First-principles data

Crystal; Case; Theory; Remark; Result
gaseous GeMe3(CH2tBu); name: trimethyl(neopentyl)germane; binary-encounter-Bethe (BEB) theory on G0W0 levels//ωB97X-D3(BJ); not checked against measurements; "total EI cross section (10 eV) 0.0291 Å²; total EI cross section (12 eV) 0.851 Å²; total EI cross section (15 eV) 3.72 Å²; total EI cross section (20 eV) 10.5 Å²; total EI cross section (30 eV) 20.0 Å²; total EI cross section (50 eV) 27.3 Å²"
gaseous IrH(CO)3; name: tricarbonylhydridoiridium; binary-encounter-Bethe (BEB) theory on G0W0 levels//ωB97X-D3(BJ); not checked against measurements; "total EI cross section (10 eV) 0.348 Å²; total EI cross section (12 eV) 1.28 Å²; total EI cross section (15 eV) 2.81 Å²; total EI cross section (20 eV) 5.70 Å²; total EI cross section (30 eV) 10.5 Å²; total EI cross section (50 eV) 14.7 Å²"
gaseous SiH(NiPr2); name: (diisopropylamido)hydridosilicon; binary-encounter-Bethe (BEB) theory on G0W0 levels//ωB97X-D3(BJ); not checked against measurements; "total EI cross section (10 eV) 0.586 Å²; total EI cross section (12 eV) 1.52 Å²; total EI cross section (15 eV) 3.96 Å²; total EI cross section (20 eV) 9.48 Å²; total EI cross section (30 eV) 17.2 Å²; total EI cross section (50 eV) 23.1 Å²"
gaseous InMe2(O2CH); name: (formato)dimethylindium; binary-encounter-Bethe (BEB) theory on G0W0 levels//ωB97X-D3(BJ); not checked against measurements; "total EI cross section (10 eV) 0.000996 Å²; total EI cross section (12 eV) 0.473 Å²; total EI cross section (15 eV) 1.81 Å²; total EI cross section (20 eV) 5.09 Å²; total EI cross section (30 eV) 10.0 Å²; total EI cross section (50 eV) 14.5 Å²"
gaseous MoEtCl4; name: tetrachloro(ethyl)molybdenum; binary-encounter-Bethe (BEB) theory on Hartree-Fock orbitals with an ωB97M-V threshold; not checked against measurements; "total EI cross section (10 eV) 0.0792 Å²; total EI cross section (12 eV) 0.285 Å²; total EI cross section (15 eV) 2.21 Å²"